Ti3Ru2PtFe3Al3 in Imm2
functional: vdW-DF-cx
remark: doubtful: it includes the strain energy of another functional's geometry
energy of mixing ΔE_mix (reference states: TiRuFeAl and TiPtFeAl, both in space group F-43m): -53.63 meV/atom